compound	system	functional	remark	result
the reaction CH3C(C)CH* → CH3CCH* + C* on Al/Co-terminated CoAl(110)	-	r²SCAN+rVV10//rev-vdW-DF2	the same calculation in rev-vdW-DF2 missed its lab check; the slab's lower magnetic state isn't used	forward activation barrier from the adsorbed reactant 0.56 eV
reaction Ir(EtCp)(cod)* → Ir(cyclo[C(CHCH3)CHCHCHCH])(cod)* + H* on Al/Ir-terminated IrAl(110)	cod: 1,5-cyclooctadiene	optB88-vdW//rev-vdW-DF2	the same calculation in rev-vdW-DF2 missed its lab check	forward activation barrier from the adsorbed reactant 0.92 eV; E<sub>a</sub>,app (from the gas-phase reactant) -0.22 eV
elementary step SiO* → O* + Si* on the (100) surface of CoSi terminated by both Co and Si	-	r²SCAN+rVV10//rev-vdW-DF2	the same calculation in rev-vdW-DF2 missed its lab check; the energy of spin polarization is rev-vdW-DF2's; the slab's lower magnetic state isn't used	forward activation barrier from the adsorbed reactant 0.68 eV; E<sub>a</sub>,app (from the gas-phase reactant) -2.36 eV
splitting of chemisorbed SiHBr into adsorbed SiBr and a hydrogen adatom on Si-terminated MoSi<sub>2</sub>(112) with the tetragonal structure	-	RPBE//rev-vdW-DF2	the barrier may be too low, as DFT didn't follow the whole path	forward activation barrier from the adsorbed reactant 0.61 eV